When neutral N in an interstitial position (N_i) in tetragonal Mg3AgIn12 [P4/mmm] (32-atom cell) is calculated with hybrid DFT (HSE06), the density of states within about 0.4 eV of the Fermi level is 0.356 states/eV per atom.
When Co3CuO [Pm-3m] is calculated with PBEsol+SOC, the density of states within about 0.4 eV of the Fermi level is 1.072 states/eV per atom, the largest spin moment on one atom is 1.268 μB and the largest orbital moment on one atom, in size is 0.106 μB.
We ran HSEsol on Sc6Al2PO11 [P1] (far pair) and found that its theoretical widest gap near the Fermi level is 2.927 eV and its theoretical gap between filled and empty levels is 2.927 eV.
We ran r²SCAN+rVV10 on monoclinic Hf3TiTa4Cr4 [P2/m] (remark: doubtful: it includes the strain energy of another functional's geometry) and found that its energy of mixing from TiTaCr and HfTaCr in the Imma structure is 5.884 meV/atom.